- Co1 Fe4 Ni2 Pd1 (No. 38), ε_biax = +3% in the (001) plane: EAM (force field) volume 12.3 Å³/atom